Calculated properties

Fm-3m SnF3(100) on I4/mmm Ba2SnO4(001); r²SCAN+rVV10 with HSE06 band edges; barrier height for holes going from the film to the substrate 0.82 eV; barrier height for electrons going from the substrate to the film 0.37 eV